WV2O6 (P42/mnm), Sn substituting for W, 1 in 4 by DFT-HSE06 -> electronic DOS in a window of about ±0.4 eV centered on the Fermi energy 0.004 states/eV per atom, total spin magnetic moment of the cell 14 μB, maximum atom-resolved spin moment 1.660 μB
ZrAu2Al (Fm-3m) by DFT-HSE06 -> electronic DOS in a window of about ±0.4 eV centered on the Fermi energy 0.262 states/eV per atom
CaRuBi2O8 (P2/m), neutral Ca on the Bi site (Ca_Bi), 24-atom cell by DFT-HSE06 -> electronic DOS in a window of about ±0.4 eV centered on the Fermi energy 0.145 states/eV per atom
Sb2SSeTe (P1) by rVV10 (remark: doubtful: it relaxed to a cell whose proportions differ from the given one's by over 8%) -> electronic DOS in a window of about ±0.4 eV centered on the Fermi energy 0.102 states/eV per atom
MoAlN2 (P3m1) by DFT-r2SCAN -> electronic DOS in a window of about ±0.4 eV centered on the Fermi energy 0.612 states/eV per atom
CeAgCd2 (Fm-3m), neutral Ag on the Cd site (Ag_Cd), 32-atom cell by DFT-PBEsol -> electronic DOS in a window of about ±0.4 eV centered on the Fermi energy 2.457 states/eV per atom, spin polarization around the Fermi energy 54.86 %, maximum atom-resolved spin moment 0.663 μB
Sr2Zn5Sn3 (P4mm), neutral Sn vacancy (site 2 of 3), 30-atom cell by DFT-PBEsol -> electronic DOS in a window of about ±0.4 eV centered on the Fermi energy 0.332 states/eV per atom
VMoO5 (P4/n), Fe substituting for Mo, 1 in 4 by DFT-r2SCAN -> electronic DOS in a window of about ±0.4 eV centered on the Fermi energy 0.109 states/eV per atom, spin polarization around the Fermi energy -67.27 %, total spin magnetic moment of the cell 4 μB, maximum atom-resolved spin moment 3.801 μB
YRhAuAg (Pmmm), Li substituting for Ag, 1 in 8 by DFT-PBEsol (remark: doubtful) -> electronic DOS in a window of about ±0.4 eV centered on the Fermi energy 0.207 states/eV per atom
potassium iron(II) fluoride (Pm-3m), O dopant on a F site (O_F), 16.7% O by MS-PBEl -> electronic DOS in a window of about ±0.4 eV centered on the Fermi energy 0.313 states/eV per atom, spin polarization around the Fermi energy -95.34 %, total spin magnetic moment of the cell 9 μB, maximum atom-resolved spin moment 3.956 μB
Pd3Te4 (Fd-3m) by DFT-HSE06 -> electronic DOS in a window of about ±0.4 eV centered on the Fermi energy 0.439 states/eV per atom
MAX-phase V2GaC by HISS -> electronic DOS in a window of about ±0.4 eV centered on the Fermi energy 0.421 states/eV per atom